DFT-r2SCAN run on Ga2PAs (Pmn21) finished: longest distance from Ga to its first shell of neighbours = 2.451 Å
DFT-PBEsol run on In2Ga3AlN6 (Cm), +1.5% biaxial strain in the (001) plane finished: longest distance from Ga to its first shell of neighbours = 2.033 Å, strain normal to the (001) plane = -1.206 %
DFT-PBEsol run on monoclinic Ga2O3, +3% biaxial strain parallel to (001) finished: longest distance from Ga to its first shell of neighbours = 2.117 Å, strain normal to the (001) plane = -1.729 %
DFT-PBE run on ScGaO3 (C2/m), -1.2% biaxial strain parallel to (010) finished: longest distance from Ga to its first shell of neighbours = 1.885 Å, strain normal to the (010) plane = 0.741 %
DFT-r2SCAN run on In2Ga3AlAs6 (P1), -1.2% biaxial strain in the (001) plane finished: longest distance from Ga to its first shell of neighbours = 2.478 Å, strain normal to the (001) plane = 0.522 %
DFT-PBEsol run on Ga3AlO6 (Cm), +1.6% biaxial strain parallel to (001) finished: longest distance from Ga to its first shell of neighbours = 2.111 Å, strain normal to the (001) plane = -0.914 %
DFT-PBEsol run on InGa2PAs2 (Imm2), -1% biaxial strain parallel to (001) finished: longest distance from Ga to its first shell of neighbours = 2.453 Å, strain normal to the (001) plane = 0.955 %
DFT-PBE run on Ga3Al3NP5 (Cm), under uniaxial strain of +2% in the [010] direction finished: longest distance from Ga to its first shell of neighbours = 2.425 Å, mean transverse strain = -0.448 %
DFT-PBEsol run on GaAlO3 (Cm), +3% biaxial strain in the (100) plane finished: longest distance from Ga to its first shell of neighbours = 2.092 Å, strain normal to the (100) plane = -3.517 %
DFT-PBEsol run on Ga3AlN2As2 (Cmm2), +1% biaxial strain in the (001) plane finished: longest distance from Ga to its first shell of neighbours = 2.078 Å, strain normal to the (001) plane = -1.219 %
DFT-PBEsol run on GaAlP2 (Cm), -0.8% biaxial strain parallel to (001) finished: longest distance from Ga to its first shell of neighbours = 2.356 Å, strain normal to the (001) plane = 0.636 %
DFT-PBEsol run on TlGaPAs (Pmm2), +1% uniaxial strain along [001] finished: longest distance from Ga to its first shell of neighbours = 2.469 Å, mean transverse strain = -0.335 %
DFT-PBEsol run on Sr2Ga3Al5 (P2), under uniaxial strain of -2.4% in the [001] direction finished: longest distance from Ga to its first shell of neighbours = 2.675 Å, mean transverse strain = 0.673 %
DFT-r2SCAN run on inverse spinel MgGa2O4 (Imma) finished: longest distance from Ga to its first shell of neighbours = 2.014 Å
DFT-r2SCAN run on GaAlB2N4 (Cm), -1% biaxial strain parallel to (100) finished: longest distance from Ga to its first shell of neighbours = 1.920 Å, strain normal to the (100) plane = 0.490 %
DFT-PBE run on InGaAlP3 (Cm), at 1 GPa finished: longest distance from Ga to its first shell of neighbours = 2.397 Å, change in volume = -1.334 %